First-principles data

[PBEsol+DMFT] VZrCN [P4mm]: maximum long-time d-shell magnetic moment in the paramagnetic phase = 0.958 μ_B, maximum equal-time d-shell moment = 1.941 μ_B, quasiparticle mass enhancement factor m*/m_b = 1.876
[r²SCAN] Sr2AlGaSn2H2 [P3m1, No. 156]: computed band-gap energy = 0.8 eV
[BLYP] Al8Sb7As [Fmm2]: m_e* = 0.15 m_e
[r²SCAN] SrTiSb [I4/mmm, No. 139]: formation energy = -0.7 eV atom⁻¹
[MACE-MPA-0 (machine-learned potential)] AuGaGeSe4 [I-4, No. 82]: isotropic shear modulus μ (Hill approximation) = 15.44 GPa, E_Hill = 40.07 GPa, second-order elastic constant C11 = 45.89 GPa, second-order elastic constant C12 = 23.88 GPa, second-order elastic constant C13 = 27.76 GPa, second-order elastic constant C33 = 46.61 GPa
[GGA-PBEsol] MgAl2Se2S2 [P-4]: formation energy = -1.1 eV atom⁻¹
[AM05] Sc3S4 [C2/m, No. 12], (010) biaxial strain, ε = -2.25%: electronic density of states near the Fermi level (within about 0.2 eV) = 0.289 states/eV per atom
[vdW-DF-cx] CuSnGeO5 [C2/c, No. 15]: net magnetic moment μ = 0.1 Bohr magnetons per atom
[MS2] MnAu2Sn [Fm-3m], -0.75% uniaxial strain along [111]: net magnetic moment μ = 1.1 Bohr magnetons per atom
[HSE] Cu4NiCd [P4/mmm] (remark: doubtful: it includes the strain energy of another functional's geometry): formation energy = 0.1 eV atom⁻¹
[HSE06+D3(BJ)] C3H9ISn [P21/m, No. 11], pressure: 3 GPa (remark: without LO-TO splitting): highest optical phonon frequency at Γ = 3232 1/cm
[r²SCAN] Hf2CS MAX phase, (0001) biaxial strain, ε = -2%: a-axis length = 3.306 Å, length of lattice vector c = 12.15 Å, D_calc = 11.58 g/cm3, average nearest-neighbor distance = 2.357 Å, shortest C nearest-neighbour distance = 2.264 Å, d_max from C to its first coordination shell = 2.264 Å; vs observed: unstrained Hf2CS (MAX phase, P63/mmc): a = 3.36, c = 11.99 Å
[GGA-PBEsol] ordered RhIn0.2Al0.8 [P4/mmm, No. 123]: K_0 = 200 GPa
[MGGAC] Ba2ZnO3 [Immm, No. 71], [100] axis strained uniaxially by -1%: computed lowest direct band-gap energy E_dir = 1.288 eV
[HSEsol] Ti3SiB [Cmcm, No. 63]: volume per atom = 14 Å3/atom
[r²SCAN] V7Ru [I4/mmm, No. 139]: electronic density of states near the Fermi level (within about 0.2 eV) = 1.088 states/eV per atom